Computed values

Within DFT (PBEsol), K10PdPtAg2O4 in I4/mmm is found to have an energy of mixing from K5PtAgO2 and K5PdAgO2 in the P4/mmm structure of -0.281 meV/atom.